[PET-MAD-S 1.6 (machine-learned potential)] AgMg2GaSe2S2 (Pmn21): formation energy from the elements = -1.08 eV atom⁻¹
[r2SCAN] monoclinic Zn4SSeTe2 (No. 8) (remark: doubtful: it includes the strain energy of another functional's geometry): formation energy from the elements = -0.70 eV atom⁻¹
[SevenNet-0+D3(BJ) (machine-learned potential)] HfZrTi2O8 (C222): formation energy from the elements = -3.26 eV atom⁻¹
[vdW-DF-cx] monoclinic VSnS4 (No. 10), ultrathin sheet, 1 monolayer: formation energy from the elements = -0.67 eV atom⁻¹
[PBE+D4] orthorhombic Zn3S2Se (No. 44) (remark: doubtful: it includes the strain energy of another functional's geometry): formation energy from the elements = -0.85 eV atom⁻¹
[PBE+D3(BJ)] orthorhombic Al2SiO5 (No. 58) (remark: doubtful: it includes the strain energy of another functional's geometry): formation energy from the elements = -2.95 eV atom⁻¹; vs experiment: formation enthalpy = -2576.8 kJ/mol (andalusite, 298.15 K)
[PBE] orthorhombic NbMn (No. 65): formation energy from the elements = 0.08 eV atom⁻¹
[MS2] rhombohedral InGa2Al2As5 (No. 160) (remark: doubtful: it includes the strain energy of another functional's geometry): formation energy from the elements = -0.41 eV atom⁻¹
[PBEsol] tetragonal Ba2S3 (No. 109): formation energy from the elements = -1.72 eV atom⁻¹
[MACE-MPA-0 (machine-learned potential)] EuAg4Au (Cmmm): formation energy from the elements = -0.25 eV atom⁻¹
[PBE] FeSi-type cobalt monosilicide: formation energy from the elements = -0.58 eV atom⁻¹; vs experiment: formation enthalpy = -100.4 kJ/mol (298 K)
[SevenNet-0 (machine-learned potential)] W2MoSi6 (C2/m): formation energy from the elements = -0.47 eV atom⁻¹
[MACE-MPA-0 (machine-learned potential)] monoclinic W3MoTe3Se5 (No. 6) (remark: doubtful: it includes the strain energy of another functional's geometry): formation energy from the elements = -0.35 eV atom⁻¹
[PBEsol] monoclinic Ti3NiSi4 (No. 6): formation energy from the elements = -0.63 eV atom⁻¹
[PET-OMat-S+D3(BJ) (machine-learned potential)] orthorhombic barium silicide (No. 62): formation energy from the elements = -0.35 eV atom⁻¹; vs experiment: formation enthalpy = -36.6 kcal/mol (298 K)
[PBE+D3(BJ)] ilmenite-type potassium metaantimonate (remark: doubtful: it includes the strain energy of another functional's geometry): formation energy from the elements = -1.45 eV atom⁻¹
[r2SCAN] BaNi2Al9 (P6/mmm) (remark: doubtful: it includes the strain energy of another functional's geometry): formation energy from the elements = -0.40 eV atom⁻¹
[PBEsol] orthorhombic molybdenum hemicarbide (No. 60): formation energy from the elements = -0.20 eV atom⁻¹; vs experiment: formation enthalpy = -52.3 kJ/mol (orthorhombic, 298 K)
[rVV10] monoclinic Sn3S4Se2 (No. 12) (remark: doubtful: it includes the strain energy of another functional's geometry): formation energy from the elements = -0.41 eV atom⁻¹
[SevenNet-0 (machine-learned potential)] NaBiSSe (Pmn21): formation energy from the elements = -0.62 eV atom⁻¹
[PET-OMat-S (machine-learned potential)] orthorhombic ordered Sn0.5Ge0.5Se (No. 36): formation energy from the elements = -0.32 eV atom⁻¹
[SCAN] vacancy-ordered double perovskite cesium hexabromotellurate (No. 225): formation energy from the elements = -1.40 eV atom⁻¹
[PBE] rhombohedral ZrTaC2 (No. 166) (remark: doubtful: it includes the strain energy of another functional's geometry): formation energy from the elements = -0.87 eV atom⁻¹
[r2SCAN] rhombohedral lithium metatantalate (No. 167): formation energy from the elements = -2.93 eV atom⁻¹; vs experiment: LiTaO3 (hexagonal, R3c): formation enthalpy = -1419.2 kJ/mol (298 K)